DFT results

Calculations on a neutral phosphorus vacancy defect (Vac<sub>P</sub>) (site 2 of 4) in Al<sub>6</sub>P<sub>4</sub>AsSb (Pm) (48-atom supercell, elemental reference states) with HSE06 (remark: doubtful: it includes the strain energy of another functional's geometry) yield a formation energy of 4.64 eV. Calculations on a neutral zinc antisite on the palladium site (Zn<sub>Pd</sub>) in FeRhPdZn (F-43m) (32-atom supercell, elemental reference states) with PET-OMat-S (machine-learned potential) yield a formation energy of 0.66 eV. Calculations on a neutral Br vacancy (next to 1 In and 5 K) in K3InBr4 (I4/mmm) (32-atom cell, from the pure elements) with PBEsol yield a formation energy of 3.82 eV. Calculations on a neutral silver antisite on the platinum site (Ag<sub>Pt</sub>) (site 4 of 4) in Y<sub>2</sub>Pt<sub>9</sub>Ag (P4/mmm) (24-atom supercell, elemental reference states) with HSE06 (remark: doubtful: it includes the strain energy of another functional's geometry) yield a formation energy of 0.29 eV.